Within HSE06, boron on the gallium site in amorphous In–Ga–Zn–O (14.3 at.% In, 14.3 at.% Ga, 14.3 at.% Zn and 57.1 at.% O) (remark: this method failed its lab check; a learned potential made the glass; the carrier often lies away from the defect) is found to have a standard deviation over sites of the transition level above valence band (+1/0) of 0.19 eV.